Calculated properties

Fe2NiGa in F-43m, neutral Ga-on-Ni antisite, 32-atom cell, from the pure elements by PBEsol -> defect formation energy 0.72 eV